Calculated properties

Within transition-state theory on rev-vdW-DF2//r2SCAN+rVV10, the reaction N-H* + HfCp(OMe)3 → N-Hf(OMe)3* + CpH (HfCp(OMe)3 = (cyclopentadienyl)trimethoxohafnium) on AlN(0001), with NH2 on three in four of the top Al atoms and NH3 on the rest (1.00 nm² cell, gas at 10 Pa) (remark: this method missed its lab check on sticking probabilities; a lower path may exist; the polar slab has an unscreened field; with estimated vibrations) is found to have a log10(net TOF / s⁻¹) at 150 °C, without competing reactions of -19.3, a log10(net TOF / s⁻¹) at 250 °C, without competing reactions of -16.6, a log10(net TOF / s⁻¹) at 350 °C, without competing reactions of -14.8 and a log10(net TOF / s⁻¹) at 450 °C, without competing reactions of -13.5.
Within transition-state theory on rev-vdW-DF2//r2SCAN+rVV10, the reaction PhSH → SH* + C6H5* (PhSH = benzenethiol) on bare TiN(100) (1.16 nm² cell, gas at 10 Pa) (remark: this method missed its lab check on sticking probabilities; the product can fall back, so it assumes a further step that takes 1 s; with estimated vibrations) is found to have a log10(net TOF / s⁻¹) at 150 °C, without competing reactions of -0.9, a log10(net TOF / s⁻¹) at 250 °C, without competing reactions of -3.4, a log10(net TOF / s⁻¹) at 350 °C, without competing reactions of -5.1 and a log10(net TOF / s⁻¹) at 450 °C, without competing reactions of -6.3.
Within transition-state theory on rev-vdW-DF2//r2SCAN+rVV10, the reaction AlMe2(OiPr) → AlMe(OiPr)* + Me* (AlMe2(OiPr) = isopropoxodimethylaluminium) at a full inhibitor layer of bis(dimethylamino)dimethylsilane (bound by SiMe2(NMe2)2 → SiC6H17N2* + ½ H2; 1.9 per nm²), less one molecule per cell, on Ru(0001) (clean surface) (surface cell area 1.57 nm², p = 10 Pa) (remark: not checked against measurements; from a constrained structure, not a true saddle; the product can fall back, so it assumes a further step that takes 1 s; with estimated vibrations) is found to have a log10(net TOF / s⁻¹) at 150 °C, without competing reactions of 0.4, a log10(net TOF / s⁻¹) at 250 °C, without competing reactions of 0.3 and a log10(net TOF / s⁻¹) at 350 °C, without competing reactions of 0.1.
The reaction O-H* + Ru(EtCp)(dmpd) → O-Ru(EtCp)* + Hdmpd (Ru(EtCp)(dmpd) = (2,4-dimethylpentadienyl)(ethylcyclopentadienyl)ruthenium) at a full inhibitor layer of butylphosphonic acid (bound by BuPO3H2 + OH* → PC4H10O3* + H2O; 3.4 per nm²), less one molecule per cell, on amorphous SiO2 with 4.1 OH per nm² (1.45 nm² cell, gas at 10 Pa) was studied in transition-state theory on rev-vdW-DF2//r2SCAN+rVV10 (remark: not checked against measurements; an unconfirmed saddle; one patch of a glass that a learned potential made; the slab has a lower form; with estimated vibrations), where its log10(net TOF / s⁻¹) at 150 °C, without competing reactions equals -13.4, its log10(net TOF / s⁻¹) at 250 °C, without competing reactions equals -11.1 and its log10(net TOF / s⁻¹) at 350 °C, without competing reactions equals -9.6.
Within transition-state theory on ωB97M-V//r2SCAN+rVV10, the reaction C4H9O2* + H* → C4H10O2 at a full inhibitor layer of butanal (bound by butanal + H* → C4H9O*; 3.0 per nm²) on hydroxylated m-ZrO2(-111) surface (4.5 bridging OH/nm²) (surface cell area 1.33 nm²) (remark: r2SCAN+rVV10 missed its lab check on layers' densities and losses; the reference surface relaxed to a lower form) is found to have a log10(net TOF / s⁻¹) at 150 °C, without competing reactions of -13.4, a log10(net TOF / s⁻¹) at 250 °C, without competing reactions of -7.2, a log10(net TOF / s⁻¹) at 350 °C, without competing reactions of -3.1 and a log10(net TOF / s⁻¹) at 450 °C, without competing reactions of -0.1.
Within transition-state theory on r2SCAN+rVV10, the reaction NMe3 → C3H8N* + H* (by C-H scission; NMe3 = trimethylamine) on Mo(110) (clean surface) (surface cell area 1.12 nm², p = 10 Pa) (remark: this method missed its lab check on sticking probabilities; assumes that the H is carried off) is found to have a log10(net TOF / s⁻¹) at 150 °C, without competing reactions of 4.5, a log10(net TOF / s⁻¹) at 250 °C, without competing reactions of 4.5, a log10(net TOF / s⁻¹) at 350 °C, without competing reactions of 4.4 and a log10(net TOF / s⁻¹) at 450 °C, without competing reactions of 4.4.
The reaction O-H* + Hf(NMe2)4 → O-Hf(NMe2)3* + HNMe2 (Hf(NMe2)4 = tetrakis(dimethylamido)hafnium) at a full inhibitor layer of aniline (bound by aniline + OH* → C6H6N* + H2O; 4.2 per nm²), less one molecule per cell, on amorphous HfO2 with 6.7 OH/nm² (surface cell area 1.19 nm², p = 10 Pa) was studied in transition-state theory on optB88-vdW//r2SCAN+rVV10 (remark: not checked against measurements; a surface atom is drawn up, over an unknown barrier; an unconfirmed saddle; one patch of a glass that a learned potential made; with estimated vibrations), where its log10(net TOF / s⁻¹) at 150 °C, without competing reactions equals -5.6, its log10(net TOF / s⁻¹) at 250 °C, without competing reactions equals -5.7 and its log10(net TOF / s⁻¹) at 350 °C, without competing reactions equals -5.8.
Within transition-state theory on r2SCAN+rVV10, the reaction MoO2Cl2 → MoO2Cl* + Cl* at a full inhibitor layer of aniline (bound by aniline → C6H6N* + ½ H2; 2.0 per nm²), less one molecule per cell, on Co(0001) (clean surface) (surface cell area 1.47 nm², p = 10 Pa) (remark: not checked against measurements; from a constrained structure, not a true saddle; the product can fall back, so it assumes a further step that takes 1 s; with estimated vibrations) is found to have a log10(net TOF / s⁻¹) at 250 °C, without competing reactions of 1.6, a log10(net TOF / s⁻¹) at 400 °C, without competing reactions of 1.3 and a log10(net TOF / s⁻¹) at 550 °C, without competing reactions of 1.0.
The reaction SiMe2Cl2 → SiMe2Cl* + Cl* (SiMe2Cl2 = dichlorodimethylsilane) on amorphous Al2O3 with 7.2 OH/nm² (surface cell area 1.11 nm², p = 10 Pa) was studied in transition-state theory on rev-vdW-DF2//r2SCAN+rVV10 (remark: this method missed its lab check on sticking probabilities; a lower path may exist; a product has no bond to the surface, and might desorb; one patch of a glass that a learned potential made; the product can fall back, so it assumes a further step that takes 1 s; the slab has a lower form; with estimated vibrations), where its log10(net TOF / s⁻¹) at 150 °C, without competing reactions equals -6.0, its log10(net TOF / s⁻¹) at 250 °C, without competing reactions equals -5.0, its log10(net TOF / s⁻¹) at 350 °C, without competing reactions equals -4.5 and its log10(net TOF / s⁻¹) at 450 °C, without competing reactions equals -5.3.
The reaction [C5H7O2]* + HfCp(OMe)3 → OMe* + [C5H7O2]Hf(C5H5)(OMe)2 (HfCp(OMe)3 = (cyclopentadienyl)trimethoxohafnium) at a full inhibitor layer of acetylacetone (enol) (bound by Hacac + NH2* → C5H7O2* + NH3; 3.4 per nm²) on a-Si3N4 with 4.3 NH2/nm² and 4.3 NH/nm² (surface cell area 1.16 nm², p = 10 Pa) was studied in transition-state theory on rev-vdW-DF2//r2SCAN+rVV10 (remark: not checked against measurements; from a constrained structure, not a true saddle; its edge-sharing tetrahedra may be unusually reactive; one patch of a glass that a learned potential made; the final products' energy is unknown; the slab has a lower form; with estimated vibrations), where its log10(net TOF / s⁻¹) at 150 °C, without competing reactions equals -49.9, its log10(net TOF / s⁻¹) at 250 °C, without competing reactions equals -41.4 and its log10(net TOF / s⁻¹) at 350 °C, without competing reactions equals -35.7.
Within transition-state theory on HSE06-D3(BJ)//r2SCAN+rVV10, the reaction Ru(EtCp)2 → C14H17Ru* + H* (by C-H scission; Ru(EtCp)2 = bis(ethylcyclopentadienyl)ruthenium) at a full inhibitor layer of acetic acid (bound by AcOH + OH* → C2H3O2* + H2O; 5.6 per nm²) on Cu2O(100) with 5.6 bridging OH per nm² (a model of copper's native oxide) (1.43 nm² cell, gas at 10 Pa) (remark: not checked against measurements; a higher saddle may lie on the way; its electronic state is in doubt; other bonds change too; the product can fall back, so it assumes a further step that takes 1 s; with estimated vibrations) is found to have a log10(net TOF / s⁻¹) at 150 °C, without competing reactions of -44.3, a log10(net TOF / s⁻¹) at 250 °C, without competing reactions of -38.5 and a log10(net TOF / s⁻¹) at 350 °C, without competing reactions of -34.5.
Within transition-state theory on rev-vdW-DF2//r2SCAN+rVV10, the reaction O-[C3H9Si]* + Ru(EtCp)2 → O-Ru(EtCp)* + [C3H9Si]EtCp (Ru(EtCp)2 = bis(ethylcyclopentadienyl)ruthenium) at a full inhibitor layer of (dimethylamino)trimethylsilane (bound by SiMe3(NMe2) + H* → SiC3H9* + C2H7N; 2.5 per nm²) on amorphous RuO2 film on Ru(0001) bearing 3.8 OH/nm² (model of the native oxide on Ru) (surface cell area 1.57 nm², p = 10 Pa) (remark: not checked against measurements; from a constrained structure, not a true saddle; its electronic state is in doubt; one patch of a glass that a learned potential made; the final products' energy is unknown; with estimated vibrations) is found to have a log10(net TOF / s⁻¹) at 150 °C, without competing reactions of -47.8, a log10(net TOF / s⁻¹) at 250 °C, without competing reactions of -39.0 and a log10(net TOF / s⁻¹) at 350 °C, without competing reactions of -33.0.
Within transition-state theory on HSE06-D3(BJ)//r2SCAN+rVV10, the reaction O-[C6H11]* + Hf(NMe2)4 → O-Hf(NMe2)3* + [C6H11]NMe2 (Hf(NMe2)4 = tetrakis(dimethylamido)hafnium) at a full inhibitor layer of 3-hexyne (bound by hexyne + H* → C6H11*; 2.7 per nm²), less one molecule per cell, on amorphous TiO2 with 4.1 OH per nm² (1.46 nm² cell, gas at 10 Pa) (remark: not checked against measurements; one patch of a glass that a learned potential made; with estimated vibrations) is found to have a log10(net TOF / s⁻¹) at 150 °C, without competing reactions of -4.9, a log10(net TOF / s⁻¹) at 250 °C, without competing reactions of -5.1 and a log10(net TOF / s⁻¹) at 350 °C, without competing reactions of -5.2.
The reaction C5H7O2* + H2O → Hacac + OH* at a full inhibitor layer of acetylacetone (enol) (bound by Hacac + OH* → C5H7O2* + H2O; 2.8 per nm²) on model of the native oxide film on cobalt, wurtzite CoO(0001) with bridging OH at a surface density of 5.7 nm⁻² (surface cell area 1.40 nm², p = 10 Pa) was studied in transition-state theory on rev-vdW-DF2//r2SCAN+rVV10 (remark: r2SCAN+rVV10 missed its lab check on layers' densities and losses; a higher saddle may lie on the way; a lower path may exist; includes a rearrangement of the surface; the saddle may be that of another motion; this method nearly closes the oxide's gap), where its log10(net TOF / s⁻¹) at 150 °C, without competing reactions equals -5.9, its log10(net TOF / s⁻¹) at 250 °C, without competing reactions equals -4.5, its log10(net TOF / s⁻¹) at 350 °C, without competing reactions equals -3.6 and its log10(net TOF / s⁻¹) at 450 °C, without competing reactions equals -2.9.
The reaction Ru(EtCp)2 → C14H17Ru* + H* (by C-H scission; Ru(EtCp)2 = bis(ethylcyclopentadienyl)ruthenium) at a full inhibitor layer of 3-hexyne (bound by hexyne → C6H9* + ½ H2; 2.7 per nm²), less one molecule per cell, on bare Cu(111) (1.48 nm² cell, gas at 10 Pa) was studied in transition-state theory on optB88-vdW//r2SCAN+rVV10 (remark: not checked against measurements; assumes that the H is carried off; the inhibitors move aside, over an unknown barrier; with estimated vibrations), where its log10(net TOF / s⁻¹) at 150 °C, without competing reactions equals -7.0, its log10(net TOF / s⁻¹) at 250 °C, without competing reactions equals -5.8 and its log10(net TOF / s⁻¹) at 350 °C, without competing reactions equals -4.9.
Within transition-state theory on rev-vdW-DF2//r2SCAN+rVV10, the reaction Ru(EtCp)(NC4H4) → C11H12NRu* + H* (by C-H scission; Ru(EtCp)(NC4H4) = (ethylcyclopentadienyl)(pyrrolyl)ruthenium) on a-MoO3 with 4.1 OH/nm² (Mo native oxide model) (surface cell area 1.46 nm², p = 10 Pa) (remark: this method missed its lab check on sticking probabilities; an upper limit; from a constrained structure, not a true saddle; its electronic state is in doubt; one patch of a glass that a learned potential made; with estimated vibrations) is found to have a log10(net TOF / s⁻¹) at 150 °C, without competing reactions of -20.9, a log10(net TOF / s⁻¹) at 250 °C, without competing reactions of -16.8, a log10(net TOF / s⁻¹) at 350 °C, without competing reactions of -14.3 and a log10(net TOF / s⁻¹) at 450 °C, without competing reactions of -12.6.